1. Si-decorated Σ11 (113)[1-10] STGB of FCC Cu, substitutional solute on the Cu site, 4.72 atoms nm⁻²: r2SCAN + Landauer transport (remark: this method missed its lab check on pure metals' clean boundaries; may not be converged) change in specific resistance relative to the clean grain boundary 0.191 fΩ m², resistance–area product (RA) 0.256 fΩ m², average probability of electron reflection 22.5 %, area-normalized Landauer conductance 0.8791 ×10¹⁵ S/m²
2. gaseous Sc(OH)3, name: trihydroxoscandium: ωB97M-V//ωB97X-D3(BJ) ΔE_relax (cation, neutral geometry → cation geometry) -0.68 eV